Computed values

When the In_Ni defect in CsCl-type MnNi (substituted fraction x = 1/16) is calculated with r²SCAN+rVV10 (remark: doubtful), the total spin magnetic moment of the cell is 76.17 μ_B.
When the Hg_Al defect (site 1 of 3) in Al2ScN3 (space group #187) (substituted fraction x = 1/12) is calculated with GGA-PBEsol, the total spin magnetic moment of the cell is 0.999 μ_B and the largest local magnetic moment (spin contribution) is 0.181 μ_B.
When Se substituting for Cl in PbFCl-type CaHCl (space group P4/nmm) (1 in 16) is calculated with optPBE-vdW, the total spin magnetic moment of the cell is 0.999 μ_B and the largest local magnetic moment (spin contribution) is 0.405 μ_B.
When I substituting for S in NaLiH2S2 (space group C2) (1 in 8) is calculated with PBEsol+D3(BJ) (remark: doubtful), the total spin magnetic moment of the cell is 0.333 μ_B.
We ran WC on Ta substituting for Mo in Rb2MoOBr5 (space group I4mm) (1 in 4) and found that its total spin magnetic moment of the cell is 3 μ_B and its largest local magnetic moment (spin contribution) is 0.828 μ_B.
We ran DFT-LDA on the Al_Sn defect in SnGeO4 (space group #65) (25% Al doping) (remark: doubtful) and found that its total spin magnetic moment of the cell is 0.173 μ_B and its largest local magnetic moment (spin contribution) is 0.021 μ_B.
When the neutral Fe_i defect in filled skutterudite Fe4PrAs12 (simulation box of 34 atoms) is calculated with GGA-PBEsol (remark: doubtful), the total spin magnetic moment of the cell is 2.196 μ_B and the largest local magnetic moment (spin contribution) is 2.005 μ_B.
When Zr substituting for Zn (site 1 of 8) in ZnS (space group P3m1) (1 in 24) is calculated with r²SCAN, the total spin magnetic moment of the cell is 2 μ_B and the largest local magnetic moment (spin contribution) is 1.011 μ_B.
When the P_N defect in H4MnAs3NS6 (space group #146) (substituted fraction x = 1/4) is calculated with GGA-PBEsol, the total spin magnetic moment of the cell is 20 μ_B and the largest local magnetic moment (spin contribution) is 4.180 μ_B.
When the Co_Cr defect in CrTlO2Cl2 (space group #25) (substituted fraction x = 1/4) is calculated with DFT-LDA (remark: doubtful: the moment doesn't fit the electron count, so bands are partly filled on this k-mesh), the total spin magnetic moment of the cell is 10.81 μ_B and the largest local magnetic moment (spin contribution) is 2.661 μ_B.
When the Au_Ni defect (site 2 of 4) in Ni7Fe6Mn (space group #123) (14.3% Au doping) is calculated with r²SCAN (remark: doubtful), the total spin magnetic moment of the cell is 24.99 μ_B.
When the neutral V_Cl defect in potassium hexachloromanganate(II) (space group #229) (simulation box of 44 atoms) is calculated with r²SCAN, the total spin magnetic moment of the cell is 19 μ_B and the largest local magnetic moment (spin contribution) is 4.573 μ_B.